With r2SCAN meta-GGA, we obtain for NiAl2O4 (P4122) (plane: (0 0 1), along: 1 1 0) an ideal shear strength of 31.5 GPa and a shear strain at peak stress of 24 %.
Calculations on NiCoAlO4 (I-42d, No. 122) (plane: (0 1 0), along: 1 0 0) with r2SCAN meta-GGA yield an ideal shear strength of 25.8 GPa and a shear strain at peak stress of 22 %.